{"compound": "Sn3Ge5S4Se4", "space_group": "Pm", "method": "r2SCAN+rVV10", "remark": "doubtful: differences from other cells or methods may come from unequal k-meshes, smearings or other settings", "hole conductivity effective mass (directional harmonic mean) [mₑ]": 0.554}
{"compound": "orthorhombic Ca₂BaF₆", "space_group": "Immm, No. 71", "method": "DFT (PBE)", "remark": "doubtful", "hole conductivity effective mass (directional harmonic mean) [mₑ]": 3.515}
{"compound": "monoclinic ordered In₀.₅Ga₀.₅Te", "space_group": "Pm, No. 6", "system": "2D sheet, 1 monolayer", "method": "PBE+D3(BJ)", "hole conductivity effective mass (directional harmonic mean) [mₑ]": 3.530}
{"compound": "delta-GaSe", "space_group": "P63mc", "system": "sheet, 2 layers", "method": "GLLB-SC", "hole conductivity effective mass (directional harmonic mean) [mₑ]": 2.663}
{"compound": "monoclinic Sn₂ZrHfS₈", "space_group": "Pm, No. 6", "method": "DFT-LDA", "hole conductivity effective mass (directional harmonic mean) [mₑ]": 0.553}
{"compound": "monoclinic FeC₂N₂Te₂", "space_group": "C2/m, No. 12", "system": "2D sheet, 1 monolayer", "method": "DFT-LDA", "hole conductivity effective mass (directional harmonic mean) [mₑ]": 1.400}
{"compound": "monoclinic ordered MoS₁.₅Se₀.₅", "space_group": "P2/m, No. 10", "method": "PBE+D3(BJ)", "hole conductivity effective mass (directional harmonic mean) [mₑ]": 0.784}
{"compound": "tetragonal Zn₄Te₂SeS", "space_group": "P4̄2m, No. 111", "method": "SCAN", "hole conductivity effective mass (directional harmonic mean) [mₑ]": 0.250}